DFT results

| formula | system | functional | remark | result |
|---|---|---|---|---|
| hydroxylated α-Al2O3(0001), with 15.3 bridging OH per nm² | reaction O-H* + Ge(OMe)4 → O-Ge(OMe)3* + MeOH (first ligand exchange), 1.37 nm² cell | r²SCAN+rVV10 | this method missed its lab check on barriers; a higher saddle may lie on the way; no saddle was found | E<sub>a</sub> from the initial state of the path 0.00 eV; largest energy rise from any state to any later state along the reaction coordinate, including product desorption 0.75 eV |
| rearranged form of amorphous SiO2 with F | one impact of a neutral 25 eV Xe atom, incident along the normal, on a line that passes 0.56 Å from F 1.4 Å below the top and 0.92 Å from Si 2.3 Å below the top, slab at 0 K, at the moment of the greatest force on the projectile | HSE06 on r²SCAN geometries | not checked against measurements; one trajectory, not a mean; a learned potential made the glass | system potential energy measured from that of the unperturbed target and the free projectile 4.46 eV |
| amorphous In-Ga-O with In:Ga = 1:2 | O atom (bonded to 1 In and 3 Ga; 3.97 Å from the defect) at interstitial H (charge +1; as a hydroxyl; nearest metals Ga at 2.3 Å, Ga at 2.4 Å, In at 2.5 Å, Ga at 3.0 Å and In at 3.0 Å) | LAK on r²SCAN geometries | such values missed their lab check; a learned potential made the glass | nuclear quadrupole coupling constant C_Q of ¹⁷O -1.29 MHz |
| ferroelectric orthorhombic (Pca2_1) Hf<sub>0.5</sub>Zr<sub>0.5</sub>O<sub>2</sub>(111) sandwiched between short-circuited Pt(111) electrodes | 6 cation planes thick, ordered alloy, fcc Pt strained to fit the film, abrupt single-domain model, polarization counted from cubic fluorite, with Ta in place of all the outermost cations and 1/2 O added for each outermost cation at its top interface, polarized toward the top interface, at the interface that the polarization points away from | r²SCAN+rVV10 | not checked against measurements; an electrode reconstructed | d(outermost film cations–first electrode plane) 3.01 Å; rumpling of the electrode's first atomic plane 0.17 Å; electrode Bader charge (half nearest the interface) 0.20 e/nm²; average atoms-in-molecules (AIM) charge q(O) of the film's outermost oxygen -1.21 e; largest outward offset of the film's O from its terminal cation layer 1.07 Å |
| reaction CH<sub>3</sub>OH* + Cl* → CH<sub>3</sub>O* + HCl* on Mo(110) precovered with 5.3 Cl per nm² | 1.12 nm² cell | harmonic transition-state theory on optB88-vdW//rev-vdW-DF2 | the same calculation in rev-vdW-DF2 missed its lab check on clean surfaces' barriers; an adsorbed state may be short-lived; the layer rearranges into a higher form than its reference, and a lower one may exist | base-10 logarithm of the per-site reverse rate constant in s⁻¹ at 300 °C and unit coverages 12.2 |
| C in place of O with additional H near the interface of amorphous SiO<sub>2</sub> atop amorphous InGaZnO<sub>4</sub> in model 2 | 6.6 Å into the amorphous InGaZnO4 from interface 1 | HSE06 hybrid DFT | one site in one model; not checked against measurements | H binding energy at fixed charge state q = -1 (free-atom reference, positive = bound) 3.72 eV |
| CH<sub>3</sub>CH(CH<sub>3</sub>)OH(ad) → CH<sub>3</sub>CH(CH<sub>2</sub>)OH(ad) + H(ad) on Cp/Ru(0001) (Cp precoverage 1.9 × 10¹⁴ cm⁻²) | 1.59 nm² cell | harmonic transition-state theory on RPBE//rev-vdW-DF2 | any barrier to entering the layer is left out; may be too fast, as any rise to the separated fragments isn't counted | log10 of the reactive sticking probability at 300 °C, assuming no blocking by the layer -15.6 |
| hydroxylated monoclinic ZrO2(001), with 7.5 bridging OH per nm² | Hf atom (in C8H26HfN4; bonded to 4 N, and to 2 O of the surface) of reacted Hf(NMe2)4 (turned into C8H26HfN4 (with H2 from the slab, on O)), coverage 0.93 per nm² | HSE06 ΔSCF on r²SCAN+rVV10 geometries | its lab check passed, but had no case like this; its calibration, in a metal, may not carry over; other products may be lower; less sure for a transition metal in a compound | E<sub>B</sub>(Hf 4f7/2) (adsorbate-free surface E<sub>vac</sub> = 0, calibrated to one experimental line) 20.90 eV |
| Al substituting for Si near the SiO<sub>2</sub>/Al<sub>0.25</sub>Ga<sub>0.75</sub>N interfaces on both polar faces | 1.7 Å into the amorphous SiO2 from interface 1, the metal face, (0001), of Al0.25Ga0.75N against SiO2, at a site bonded to 4 O | TASK | one site in one model; shallow levels aren't counted | equilibrium charge state with E<sub>F</sub> = E<sub>VBM</sub> of Al<sub>0.25</sub>Ga<sub>0.75</sub>N 0.00 e; stable charge state for the Fermi level at the Al<sub>0.25</sub>Ga<sub>0.75</sub>N conduction band minimum -1 e |
| bare (111)-oriented platinum surface | ordered monolayer of the phosphonic acid C12H27O3P (R-PO(OH)2 → RPO3H* + ½ H2, R = dodecyl), 5 molecules per nm², 1 per cell | rev-vdW-DF2 | this kind of calculation missed its lab check; includes a rearrangement of the surface | d<sub>SAM</sub> (top uncoated-surface atom to top adsorbate atom, excl. H) 16.2 Å |
| Si<sub>0.5</sub>Ge<sub>0.5</sub>(100) (2×1), H-capped on every dimer atom, with 6.5 nm⁻² of the H exchanged for Cl | recoil ejection of SiCl from the surface, kick along the outward normal to the group SiCl as a whole, which has 3 Si-Ge bonds to the surface and whose Si lies 2.03 Å below the highest atom, 1.22 nm² cell at 0 K, one trajectory after a recoil of 7.543 eV | r²SCAN molecular dynamics | - | normal translational energy of SiCl at t = 12.48 fs 6.42 eV; normal translational energy of SiCl at t = 24.47 fs 4.48 eV; normal translational energy of SiCl at t = 38.27 fs 2.91 eV; normal translational energy of SiCl at t = 59.07 fs 2.02 eV; normal translational energy of SiCl at t = 79.01 fs 1.62 eV; normal translational energy of SiCl at t = 101.24 fs 1.29 eV |
| H-covered GaAs(110) at a coverage of 8.9 H atoms/nm², starting from the clean surface | removal of one surface atom as GaH3(g), 1.35 nm² cell | rev-vdW-DF2//r²SCAN+rVV10 | not checked against measurements; an upper bound | E<sub>rem</sub>, lowest value among the sites found, any ligands sourced from the surface 4.14 eV |